Computed values

[perturbation theory (r²SCAN)] ordered Cd0.5Zn0.5Sb2 (P21/c): optical dielectric constant (AMSET input) = 13.2
[perturbation theory (r²SCAN)] TlYTe2 (R-3m), temperature: 600, bands: hse06, carriers: holes, doping: 19: optical dielectric constant (AMSET input) = 8.9
[perturbation theory (r²SCAN)] TlCuHfTe3 (Pnma): optical dielectric constant (AMSET input) = 13.1
[perturbation theory (r²SCAN)] Ge2SeS (Pmc21), temperature: 900, bands: hse06, carriers: electrons, doping: 19: optical dielectric constant (AMSET input) = 11.8
[perturbation theory (r²SCAN)] ScSe2 (C2/m): optical dielectric constant (AMSET input) = 8.9
[perturbation theory (r²SCAN)] Ba2CeS4 (Pbam): optical dielectric constant (AMSET input) = 5.7
[perturbation theory (r²SCAN)] ordered Mg0.25Hg0.75As4 (P-1): optical dielectric constant (AMSET input) = 15.2
[perturbation theory (r²SCAN)] Tl3Sc3Te2Se4 (C2/m), temperature: 900, bands: hse06, carriers: electrons, doping: 19: optical dielectric constant (AMSET input) = 9.6
[perturbation theory (r²SCAN)] ordered Hg0.25Cd0.5Zn0.25Sb (I212121): optical dielectric constant (AMSET input) = 9.8
[perturbation theory (r²SCAN)] ordered Mg0.25Hg0.5Cd0.25Te (I-42m): optical dielectric constant (AMSET input) = 8.9
[perturbation theory (r²SCAN)] ZrSn2Se4 (C2/m): optical dielectric constant (AMSET input) = 8.2
[perturbation theory (r²SCAN)] SbAsTe3 (C2/m), temperature: 600, bands: hse06, carriers: electrons, doping: 19: optical dielectric constant (AMSET input) = 33.8